{"compound": "hexagonal WSe₂(0001) deposited on rhombohedral GeSb₂Te₄(0001)", "method": "r2SCAN+rVV10", "work of separation [J/m²]": 0.28, "shortest distance across [Å]": 3.59, "interface dipole [eV]": -0.01}
{"compound": "hexagonal TaSi₂(0001) deposited on hexagonal CdSe(101̄0)", "method": "r2SCAN+rVV10", "remark": "this method failed a lab check: work of separation", "work of separation [J/m²]": 1.27}
{"compound": "tetragonal Ti₅Si₄(001) deposited on rock-salt SrPo(100)", "method": "r2SCAN+rVV10", "remark": "this method failed a lab check: work of separation", "work of separation [J/m²]": 1.24}
{"compound": "rocksaline MgMoN₂(0001) deposited on cubic ZnGa₂O₄(111)", "method": "r2SCAN+rVV10", "work of separation [J/m²]": 4.48, "shortest distance across [Å]": 2.03, "interface dipole [eV]": 0.88}